Q: What does HISS give for a slab cut parallel to the (001) plane of BaCaSn (approximately 10 Å thick, with Pd on the outermost Ba sites)?
A: The calculated bandgap energy is 0.0 eV.

Q: What does LDA give for Cu_Zn⁰ in Mg₃Cu₂Zn₂P₄ (P3̄m1, No. 164) (33 atoms per supercell, pure elements as reference) (remark: doubtful: it includes the strain energy of another functional's geometry)?
A: The defect formation energy is 0.0 eV.